Computed values

| crystal | symmetry | system | theory | remark | energy of formation [eV/atom] |
|---|---|---|---|---|---|
| Ir1 Mo4 | I4/m | - | MS1 | - | 0.07 |
| Fe1 Hf1 Mo1 | Imma | - | optPBE-vdW | doubtful: it includes the strain energy of another functional's geometry | -0.16 |
| Al1 Ga7 S8 | P3m1 | - | HSE06+D3(BJ) | - | -0.87 |
| Cd3 Hg2 Te5 | Imm2 | - | DFT-LDA | doubtful: it includes the strain energy of another functional's geometry | -0.23 |
| Ag1 Co4 Ni3 | P2/m | - | DFT (PBEsol) | - | 0.17 |
| Ag2 Al1 La1 Pb1 | I4mm | I4mm chemical order, 100% hetero-pairs | DFT (PBEsol) | - | -0.33 |
| V5WRu4 | P4/mmm | - | r2SCAN+rVV10 | - | -0.27 |
| Sc2HfIn | P4/mmm | - | r2SCAN meta-GGA | - | -0.28 |
| Co2 Mn1 Pt1 | Pmmm | - | r2SCAN meta-GGA | - | -0.03 |
| Al4 Au1 Ni7 | Pm | - | DFT (PBEsol) | - | -0.49 |
| Al3 Ga1 S4 Te2 | Cm | - | PET-OMAD-S (machine-learned potential) | - | -0.69 |
| Au2 Ge1 O3 | P2<sub>1</sub>/m | - | DFT-LDA | doubtful: it includes the strain energy of another functional's geometry | -0.78 |
| Ag1 Ho1 O2 | R-3m | - | DFT (PBEsol) | not the ground state | -2.05 |
| AgPS3 | Immm | - | DFT (PBEsol) | doubtful: it relaxed to a cell whose proportions differ from the given one's by over 8% | 0.01 |
| Ag1 Dy1 La2 | I4/mmm | - | PET-OMat-S (machine-learned potential) | - | -0.14 |
| O4 Sr2 W1 | I4/mmm | - | r2SCAN meta-GGA | - | -2.71 |